Computed values

When strontium pyroniobate in Ima2 is calculated with DFT-r2SCAN, the ε(0) is 62. In the lab, Sr2Nb2O7 (Cmc21) shows a static permittivity of 42 (at 100 kHz).

We ran a calculation of effective masses (r2SCAN on HSE06's structure, without spin-orbit coupling) on magnesium indium sulfide in Imma and found that its minimum eigenvalue of the hole effective-mass tensor is 1.19 m_0, its hole effective mass in the heaviest direction is 1.78 m_0, its splitting between the top two valence bands at the VBM is 0.34 eV, its smallest splitting between the lowest and next conduction bands near the conduction band minimum is 0.43 eV, its minimum splitting between the top two valence bands near the VBM is 0.00 eV and its r2SCAN mean effective mass m* of the heavier carrier type is 1.38 m_0.

We ran HSE06, on the structure from r2SCAN on ZrO(ClO2)2 in C2 and found that its high-frequency dielectric constant (HSE06) is 2.99.

We ran DFT-r2SCAN on KAuS2 in P4/mbm (remark: without LO-TO splitting) and found that its highest Γ-point phonon frequency is 331 cm^-1.

When SnGeSi2 in I-42d is calculated with DFT-r2SCAN, the net spin moment is 0.0 μ_B/atom.

We ran DFT-r2SCAN on BaSr2TiO5 in Immm and found that its cell volume per atom is 15 Å3/atom.

We ran DFT-r2SCAN on Li2VCl6 in P-31m and found that its crystal density is 2.58 g/cm³, its energy above the lowest-energy combination of other phases is 76 meV atom⁻¹ and its cohesive energy of the solid is 3.36 eV/atom.

We ran DFT-PBEsol on LaAgSb2 in P4/nmm and found that its net spin moment is 0.0 μ_B/atom.